Calculated properties

formula  system  theory  remark  result
Co(EtCp)2 adsorbed on Si-terminated CoSi2(111) precovered with 4.0 CH3 per nm²  A = 1.49 nm²  optB88-vdW//rev-vdW-DF2  the same calculation in rev-vdW-DF2 missed its lab check on clean surfaces; includes a transfer of charge that depends on the cell, and is probably overstated  adsorption energy (negative values indicate binding) -1.52 eV; adsorption energy relative to that on the clean surface (positive = destabilized) 0.42 eV
SiMe3(NMe2) adsorbed on GaAs(100)-(2×2), ending in As dimers with one H each  molecular adsorbate, areal density 0.78 nm⁻²  HSE06-D3//r2SCAN+rVV10  not checked against measurements; at best metastable, as a reacted form is lower in r2SCAN+rVV10  E_ads (negative for stable adsorption) -0.81 eV